Computed values

r²SCAN+rVV10 gives a neutral As atom on N's site in hydrogen-covered AlN(000-1) (H on three top atoms in four, 1.00 nm² cell) (remark: includes a rearrangement of the surface; charges from the smooth valence density) a Bader charge of the As atom (in the top atomic layer (a covered site)) of -1.17 e, a Bader charge of the As atom (in the top atomic layer (a threefold site)) of -2.08 e, a Bader charge of the As atom (in the third atomic layer) of -2.19 e and a Bader charge of the As atom (in the fifth atomic layer) of -2.20 e.
ωB97M-V on a saddle from the learned potential OrbMol-v2 predicts that the gas-phase oxidative addition Rh(MeCp) + SiHCl3 → RhH(SiCl3)(MeCp) (remark: not checked against measurements; DFT didn't confirm this saddle) has a transition-state electronic energy relative to the separated reactants (triplet path, step 2 of 2) of -132.3 kJ/mol.
DFT-r2SCAN predicts that an In atom (bonded to 4 O; to 5 O without the defect; 3.03 Å from the defect) at interstitial H (charge -1; as a hydroxyl; nearest metals In at 2.8 Å, In at 2.8 Å, In at 3.0 Å, In at 3.0 Å and In at 3.2 Å) in amorphous In-Ga-O with In:Ga = 2:1 (remark: not checked against measurements; a learned potential made the glass; metals trap two of the electrons, and in HSE06 such forms are almost never as stable as charge +1; includes a lasting rearrangement of the glass; without the cell's charged background, about 0.2 eV higher per unit of positive charge; with the core hole its sign may differ) has an initial-state In 1s binding-energy shift (relative to its element's mean in the defect-free film) of 0.17 eV and an initial-state In 1s binding-energy shift (relative to the same atom without the defect) of 0.19 eV.
B3LYP-D4/C-PCM predicts that the first transition structure for scission of the Si-Ge bond of SiH2(GeH3)-GeH3, a molecular model of SiGe, by the F⁻ ion in water (6 further explicit waters, etchant at 1 mol/L, associative path; at this point: Si-F forms) has a Si-Ge distance (bond to the leaving group) of 2.387 Å, a magnitude of the imaginary frequency of 109 cm-1, a Si-F distance (forming bond) of 2.142 Å and an angle between the forming bond and the bond to the leaving group of 86 degrees.
ωB97M-V/SMD//B3LYP-D4 predicts that the aqueous cleavage of the Si-C bond of SiF3-CH2CH2SiH3 (a cluster model of SiC or SiCO) by OH⁻ (3 further explicit waters, etchant at 1 mol/L, associative path) (remark: this method missed its lab check) has an electronic energy of the reactant complex relative to the separated reactants of -23.6 kJ/mol, an electronic energy of the intermediate relative to the separated reactants (adduct) of -125.4 kJ/mol, an electronic energy of the second transition state relative to the separated reactants (Si-O forms, Si-C breaks and H transfer) of 18.5 kJ/mol and an electronic energy of the product complex relative to the separated reactants of -233.1 kJ/mol.
RPBE gives B1 N1 (P63mc) (wurtzite structure, in shear on (0001) along [2-1-10], other stresses relaxed) a true shear stress (at 1.4% shear strain) of 4.53 GPa, a true shear stress (at 3.5% shear strain) of 11.3 GPa, a true shear stress (at 7% shear strain) of 22.3 GPa, a true shear stress (at 10.5% shear strain) of 32.8 GPa, a true shear stress (at 14% shear strain) of 42.5 GPa and a true shear stress (at 17.5% shear strain) of 51.1 GPa.
harmonic transition-state theory on r²SCAN+rVV10//rev-vdW-DF2 gives the reaction TiCp2* + H* → Ti(Cp)* + CpH* on Si-terminated TiSi(210) (axes b < c < a) (remark: the same calculation in rev-vdW-DF2 missed its lab check on barriers; the surface itself rearranges; the path may rise further; a lower minimum lies just before the saddle; only an estimate, as no saddle converged) a log10 of the forward rate constant in s⁻¹ (200 °C, per site at unit coverages) of -5.6, a log10 of the forward rate constant in s⁻¹ (300 °C, per site at unit coverages) of -2.4 and a log10 of the forward rate constant in s⁻¹ (400 °C, per site at unit coverages) of -0.1.
PBEsol on HSE06 geometries predicts that a gallium antisite on the phosphorus site in gallium phosphide (GaP) (charge 0, spin 1, about C3v symmetry, nucleus: Ga with 4 P at 2.35 to 2.36 Å, 6.05 Å from the atom with the most spin, mean of 3 alike) (remark: the ground state is unsure; the isotropic part lacks core polarization) has an isotropic ⁶⁹Ga hyperfine coupling a of 12.2 MHz and an axial ⁶⁹Ga hyperfine coupling b (A∥ = a + 2b) of 1.82 MHz.
RPBE-D3//r²SCAN+rVV10 gives CF2 on OCH3-functionalized α-cristobalite SiO2(101) (4.9 OCH3 per nm²) (coverage 0.61 per nm², reacted: C2H3F2 (with CH3 from the surface, on O)) (remark: not checked against measurements; other products may be lower) a reactive adsorption energy from the gas (negative if exothermic) of -3.25 eV.
PBEsol ΔSCF on r²SCAN geometries gives an O atom (bonded to 3 Al at 1.75 to 1.94 Å; 2.4 Å from the defect's centre; 3.0 Å into the amorphous Al2O3 from the electrode's outer plane) at an O vacancy (1.2 Å outside the electrode's outer plane) in a stack of amorphous Al2O3 sandwiched between Mo(110) electrodes with 6.2 additional O atoms/nm² (remark: atoms' shifts narrowly missed their lab check; one small model of the interface; the stack has a lower, rebuilt form; the shift's zero is unsure by a few tenths of an eV) a core-level O 1s binding-energy shift (relative to the mean line 3 to 5.5 Å from the metal in the amorphous Al2O3 without the defect) of -0.62 eV, an initial-state part of the O 1s shift (relative to the mean line 3 to 5.5 Å from the metal in the amorphous Al2O3 without the defect) of -0.18 eV and a final-state (screening) part of the O 1s shift (relative to the mean line 3 to 5.5 Å from the metal in the amorphous Al2O3 without the defect) of -0.44 eV.
ωB97M-V/C-PCM//B3LYP-D4 gives the aqueous reaction H3PO4 + Si(OH)3(OSi(OH)(OSi(OH)3)2) → Si(OH)(OSi(OH)3)2(OP(O)(OH)2) + Si(OH)4 (undissociated molecules at 1 mol/L in pure water, no explicit solvent) (remark: checked against only a few measurements) a Gibbs energy of reaction at 25 °C of 2.7 kJ/mol.
rev-vdW-DF2//r²SCAN+rVV10 gives initially bare α-MoO3(010), after adsorbing 7.0 HBr per nm² (1.29 nm² cell) (remark: a rebuilt layer, which a real surface needn't reach; the slab may be too thin) a shift of the vacuum level from the unmodified surface (against the potential deep in the slab) of -1.39 eV.
harmonic transition-state theory on r²SCAN+rVV10//rev-vdW-DF2 predicts that the reaction HI* → H* + I* on Ir(111) precovered with 2.5 Me-amd per nm² (1.61 nm² cell, Me-amd: N,N'-dimethylacetamidinate) (remark: the same calculation in rev-vdW-DF2 missed its lab check on clean surfaces' barriers; any barrier to entering the layer is left out; the saddle is mainly another motion than the bond's breaking) has a log10 of the reaction probability per collision from the gas (300 °C, if the layer doesn't block it) of 0.0.
DFT-r2SCAN predicts that F-43m InP containing 3.1×10²⁰ cm⁻³ of As_P defects (1.56% of P sites) (periodic array of neutral dopants, at the undoped r2SCAN+rVV10 lattice, no spin-orbit coupling) (remark: the same calculation in HSE06 missed its lab check) has a calculated change in the band gap on doping (between the host-like band edges) of -0.008 eV.
rev-vdW-DF2 predicts that an ordered monolayer of the phosphonic acid C18H39O3P (R-PO(OH)2 → RPO3H* + ½ H2, R = octadecyl) on (111) face of bare aluminum (remark: this kind of calculation missed its lab check) has a packing density with the lowest energy per molecule (out of 3.63, 4.15 and 4.84) of 3.63 molecules/nm².
harmonic transition-state theory on RPBE//rev-vdW-DF2 predicts that surface decomposition of AlFI2* to AlI2* + F* on the Al termination of NiAl(100) has a log10 of the forward rate constant in s⁻¹ (200 °C) of 8.8, a log10 of the forward rate constant in s⁻¹ (300 °C) of 9.5, a log10 of the forward rate constant in s⁻¹ (400 °C) of 9.9 and a log10 of the reaction probability per collision from the gas (300 °C) of 0.0.